{"formula": "NiRh3Ir3", "sg": "P63/m", "xc": "r2SCAN", "average on-site plus induced spin moment μs per Ni [μB]": 0.70, "average on-site plus induced spin moment μs per Rh [μB]": 0.23, "average on-site plus induced spin moment μs per Ir [μB]": 0.25}
{"formula": "La2VN3", "sg": "Immm", "xc": "r2SCAN", "average on-site plus induced spin moment μs per V [μB]": 0.40}
{"formula": "Y3FeGa3Sn2", "sg": "P-62m", "xc": "r2SCAN", "average on-site plus induced spin moment μs per Fe [μB]": 1.57}
{"formula": "V2Pt", "sg": "Fmmm", "xc": "r2SCAN", "remark": "The state that began with all its spins parallel has moments of quite other sizes, and lies 0.67 meV per spin above this order in r2SCAN, which is far less than in the model. So its spins don't follow the model, and none of these values can be relied on", "average on-site plus induced spin moment μs per V [μB]": 0.82}
{"formula": "Sc2Cr2C3", "sg": "C2/m", "xc": "r2SCAN", "average on-site plus induced spin moment μs per Cr [μB]": 0.51}
{"formula": "Sr2CrRuO6", "sg": "C2/m", "xc": "r2SCAN", "average on-site plus induced spin moment μs per Cr [μB]": 2.65, "average on-site plus induced spin moment μs per Ru [μB]": 2.65}
{"formula": "Sc2CoSi", "sg": "Amm2", "xc": "r2SCAN", "average on-site plus induced spin moment μs per Co [μB]": 0.65}
{"formula": "EuCuGa3", "sg": "I4mm", "xc": "r²SCAN+U", "average on-site plus induced spin moment μs per Eu [μB]": 7.09}
{"formula": "LaNi2Pt3", "sg": "P6/mmm", "xc": "r2SCAN", "average on-site plus induced spin moment μs per Ni [μB]": 0.48}
{"formula": "ScTiAs", "sg": "P4/nmm", "xc": "r2SCAN", "average on-site plus induced spin moment μs per Ti [μB]": 0.89}
{"formula": "IrPd5", "sg": "Cmmm", "xc": "r2SCAN", "average on-site plus induced spin moment μs per Ir [μB]": 0.76}